Computed values

Calculations on the reaction O-TiCl3* + H2O → O-TiCl2(OH)* + HCl (co-reactant's ligand exchange; following O-H* + TiCl4 → O-TiCl3* + HCl; the grafted Ti is bonded to two O and one OH of the surface) on a-Ta2O5 slab with a surface OH concentration of 4.7 per nm² (lateral cell size 1.27 nm²) with transition-state theory on r2SCAN+rVV10 (remark: this method missed its lab check on barriers; a higher saddle may lie on the way; one patch of a glass that a learned potential made; the barrier may be largely the molecule's release from another site; the products lie above the transition state) yield a log10 of the rate constant of crossing the barrier in s⁻¹ (from the adsorbed state, 400 °C) of 4.9. Calculations on the reaction O-H* + O-ZnCl* → (O)2Zn* + HCl (later ligand exchange; following O-H* + ZnCl2 → O-ZnCl* + HCl; the grafted Zn is bonded to one O and one OH of the surface) on amorphous SiO2 with 4.1 OH groups per square nanometer (lateral cell area of 1.45 nm²) with transition-state theory on RPBE//r2SCAN+rVV10 (remark: r2SCAN+rVV10 missed its lab check on barriers; a lower path may exist; may be largely strain; one patch of a glass that a learned potential made; the products lie above the transition state; the saddle may be that of another motion) yield a log10 of the rate constant of crossing the barrier in s⁻¹ (100 °C) of -8.7, a log10 of the rate constant of crossing the barrier in s⁻¹ (200 °C) of -4.0, a log10 of the rate constant of crossing the barrier in s⁻¹ (300 °C) of -0.9 and a log10 of the rate constant of crossing the barrier in s⁻¹ (400 °C) of 1.2. Calculations on the etch step (*N)2(*NH)Si(SH) + HF(g) + H2O(g) → (*N)2(*NH)SiF + H2O(g) + H2S(g) (HF replacing SH, with H2O as the proton's relay) on β-Si3N4(0001) slab capped with 6.0 NH2/nm² and 6.0 NH/nm² (1.50 nm² slab model) with transition-state theory on RPBE//r2SCAN+rVV10 (remark: r2SCAN+rVV10 missed its lab check on barriers; a barrierless path may exist; a higher saddle may lie on the way) yield a log10 of the rate constant of crossing the barrier in s⁻¹ (from the adsorbed state, 25 °C) of -21.2 and a log10 of the rate constant of crossing the barrier in s⁻¹ (from the adsorbed state, 250 °C) of -6.4. With transition-state theory on rev-vdW-DF2//r2SCAN+rVV10, we obtain for the etch step (*Ge)2(*GeH)Si(OH) + H2O(g) → (*Ge)2Si(OH)2 + *GeH2 (H2O breaking the Si-Ge dimer bond) on Si0.5Ge0.5(100)(2×1) with two H per dimer (one on each atom) (fourfold-coordinated Si, initially 1.66 Å from O and 2.39/2.39/2.46 Å from its Ge neighbors, 2.46 Å bond dissociates, 1.22 nm² simulation cell) (remark: r2SCAN+rVV10 missed its lab check on barriers; one random arrangement of the alloy) a log10 of the rate constant of crossing the barrier in s⁻¹ (from the adsorbed state, 25 °C) of -7.7, a log10 of the rate constant of crossing the barrier in s⁻¹ (from the adsorbed state, 250 °C) of 0.6 and a log10 of the rate constant of crossing the barrier in s⁻¹ (from the adsorbed state, 600 °C) of 5.1. Calculations on the reaction Si2H6 → SiH3* + SiH3* (dissociative adsorption) on bare Al(111) (1.10 nm² cell) with transition-state theory on r2SCAN+rVV10 (remark: this method missed its lab check on barriers; a lower path may exist) yield a log10 of the rate constant of crossing the barrier in s⁻¹ (from the adsorbed state, 300 °C) of 1.6 and a log10 of the rate constant of crossing the barrier in s⁻¹ (from the adsorbed state, 400 °C) of 3.3. With transition-state theory on r2SCAN+rVV10, we obtain for the etch step *Al + *OH + HF(g) + H2O(g) → *Al-F + H2O(g) + H2O(g) (HF turning OH into H2O, with H2O as the proton's relay) on hydroxylated α-Al2O3(0001) surface (15.3 bridging OH/nm²) (A = 1.37 nm² per surface cell) (remark: not checked against measurements; a lower path may exist; a surface atom is also pulled from its site; the products lie above the transition state) a log10 of the rate constant of crossing the barrier in s⁻¹ (from the adsorbed state, 25 °C) of -15.0, a log10 of the rate constant of crossing the barrier in s⁻¹ (from the adsorbed state, 250 °C) of -3.4 and a log10 of the rate constant of crossing the barrier in s⁻¹ (from the adsorbed state, 600 °C) of 2.7. Calculations on the ligand transfer F* + BCl3 → Cl* + BFCl2, which hands Cl to a top Sc atom (originally bonded to 6 F) on ScF3(100) (6-fold coordinated site) (A = 1.62 nm² per surface cell) with transition-state theory on HSE06-D3(BJ)//r2SCAN+rVV10 (remark: r2SCAN+rVV10 missed its lab check on barriers; the products lie above the transition state) yield a log10 of the rate constant of crossing the barrier in s⁻¹ (from the adsorbed state, 150 °C) of 9.0, a log10 of the rate constant of crossing the barrier in s⁻¹ (from the adsorbed state, 250 °C) of 9.8 and a log10 of the rate constant of crossing the barrier in s⁻¹ (from the adsorbed state, 350 °C) of 10.3. Calculations on the reaction AlCl3 → AlCl2* + Cl* (dissociative adsorption) on clean Si(100) with a buckled-dimer p(2×2) reconstruction (lateral cell size 1.18 nm²) with transition-state theory on rev-vdW-DF2//r2SCAN+rVV10 (remark: r2SCAN+rVV10 missed its lab check on barriers; a lower path may exist; the saddle may be that of another motion) yield a log10 of the rate constant of crossing the barrier in s⁻¹ (from the adsorbed state, 100 °C) of 7.1, a log10 of the rate constant of crossing the barrier in s⁻¹ (from the adsorbed state, 200 °C) of 8.3, a log10 of the rate constant of crossing the barrier in s⁻¹ (from the adsorbed state, 300 °C) of 9.1 and a log10 of the rate constant of crossing the barrier in s⁻¹ (from the adsorbed state, 400 °C) of 9.6.